First-principles data

- Pb2GeTe3(11-20) surface (P3m1, No. 156): r²SCAN (remark: on (11−20), next to Ge and Te) barrier to splitting gaseous H2 in r2SCAN 1.174 eV, energy of H2's fragments side by side in r2SCAN 0.91 eV, transition-state energy for splitting H2 in r2SCAN 1.17 eV
- Ag2BeSnTe4 (I-4): QSGW with the vertex band gap by QSGW with the vertex 1.36 eV, least direct gap by QSGW with the vertex 1.43 eV
- half-Heusler YNiBi: r²SCAN net moment 0.0 μB per atom
- Zr6MnZn5 (Immm, No. 71): r²SCAN shear modulus 49 GPa, Young's modulus 129 GPa
- SrPb2Bi (P4/mmm, No. 123): r²SCAN+rVV10 mean energy of a set of vacancies 0.61 eV
- LiRh4Al3 (Im-3m, No. 229): r²SCAN volume 13 Å³ per atom
- ordered Mg0.25Zn0.75O (Cm, No. 8): r²SCAN energy of formation -1.9 eV per atom
- CoZr7O16 (P1, No. 1): HSE computed band gap 1.9 eV
- Rb2Ti2O5 (C2/m, No. 12): r²SCAN energy of formation -2.9 eV per atom
- Mn3Al4 (Immm): r²SCAN energy of formation -0.2 eV per atom
- LaRhBi2 (P4/nmm), (100) surface: r²SCAN+rVV10 work function 3.6 eV
- BaWO4-II: r²SCAN depth of the self-trapped hole's level 2.18 eV, hole self-trapping energy 0.723 eV